formula, system, method, remark, result
bilayer of WSiGeN4 (N-Si-N-W-N-Ge-N from the bottom) on MoSi2N4 in AbBcBbA AcCbCcA stacking, "bottom-up stacking notation, uppercase anions, strained into a commensurate 1×1 cell", HSE06-D3(BJ) on r2SCAN+rVV10 geometries, "not checked against measurements; sensitive to the layer spacing, which this method didn't relax", E_rel (reference: AbBcBbA BaAcAaB stacking) 122.88 meV per unit cell
bilayer of MoSiGeN4 (N-Ge-N-Mo-N-Si-N from the bottom) on MoSiGeN4 (N-Si-N-Mo-N-Ge-N from the bottom) in AbBcBbA AcCbCcA stacking, "stacking sequence read from the bottom up, capital letters denote anions", HSE06-D3(BJ) on r2SCAN+rVV10 geometries, "not checked against measurements; sensitive to the layer spacing, which this method didn't relax", E_rel (reference: AbBcBbA BaAcAaB stacking) 116.02 meV per unit cell
a bilayer of WSiGeN4 (N-Ge-N-W-N-Si-N from the bottom) on WSi2N4 midway between AbBcBbA BaAcAaB and AbBcBbA CbBaBbC stacking, "sites lettered from the bottom, anions in capitals, strained to a common lattice", rev-vdW-DF2, not checked against measurements, E_rel (reference: AbBcBbA BaAcAaB stacking) 30.13 meV per unit cell; perpendicular distance between facing atomic planes of neighbouring layers 3.041 Å; potential step (top vacuum minus bottom vacuum) 552.4 mV
bilayer of WSiGeN4 (N-Si-N-W-N-Ge-N from the bottom) on WSiGeN4 (N-Ge-N-W-N-Si-N from the bottom) in AbBcBbA AcCbCcA stacking, "stacking sequence read from the bottom up, capital letters denote anions", rev-vdW-DF2, not checked against measurements, E_rel (reference: AbBcBbA BaAcAaB stacking) 86.28 meV per unit cell; perpendicular distance between facing atomic planes of neighbouring layers 3.488 Å
bilayer of MoSiGeN4 (N-Si-N-Mo-N-Ge-N from the bottom) on MoSi2N4 with its upper layer shifted 5/12 of the cell's long diagonal from AbBcBbA AcCbCcA stacking, "sites lettered from the bottom, anions in capitals, strained to a common lattice, AbBcBbA BaAcAaB is at 1/3", r2SCAN+rVV10, not checked against measurements, E_rel (reference: AbBcBbA BaAcAaB stacking) 15.41 meV per unit cell; perpendicular distance between facing atomic planes of neighbouring layers 2.963 Å; potential step (top vacuum minus bottom vacuum) -580.2 mV
antiparallel bilayer of MoGe2N4 with its upper layer shifted 5/6 of the cell's long diagonal from AbBcBbA AcCbCcA stacking, "sites lettered from the bottom, anions in capitals, AbBcBbA BaAcAaB is at 1/3", r2SCAN+rVV10, not checked against measurements, E_rel (reference: AbBcBbA BaAcAaB stacking) 77.33 meV per unit cell; perpendicular distance between facing atomic planes of neighbouring layers 3.175 Å